Crystal	Symmetry	Case	Theory	Remark	Result
bare RuAl(110)	-	Co atom (bonded to 4 C and Co, and to Ru and Al of the surface) of intact adsorbed dicobalt hexacarbonyl tert-butylacetylene, coverage 1.00 per nm²	r2SCAN on r2SCAN+rVV10 geometries	partly dissociated, with a bond stretched by over 18%; at best metastable, as a reacted form is lower	Bader atomic charge q(Co) in the electronic ground state 0.38 e; Co Bader charge (core-hole state, incl. hole charge) 0.28 e; Bader electrons gained by the adsorbate upon core-hole creation (overestimates the charge transfer) 0.94
ZrC (zirconium carbide)	Fm-3m, cubic	vacancy-mediated migration of Co, on C's site, paired with a vacancy of C	r2SCAN meta-GGA	-	Bader charge on Co at the saddle point -0.99 e; transition-state cobalt magnetic moment 0.11 μB; transition-state relaxation volume 16.0 Å³; nearest cobalt-carbon distance at the transition state 1.86 Å; nearest cobalt-zirconium distance at the transition state 2.38 Å